Computed values

* Al2SiO5 (amorphous), reaction Al-O + HBr → Al-Br + H-O of one molecule with one Al-O bond, product structure, from one representative bond of length 1.81 Å between the attacked Al (bound to 4 O) and the departing O (bound to 3 Al, at 110° and 115° to the bond): r2SCAN+rVV10 (remark: a learned potential made the glass; other bonds change too; the attacked bond doesn't fully break; the search may have missed a lower form) Bader charge on the attacked Al atom 2.50 e, Bader charge on the leaving O atom -1.55 e, QTAIM charge of the molecule's Br atom -0.76 e, atoms-in-molecules (AIM) net charge of the transferred hydrogen 0.68 e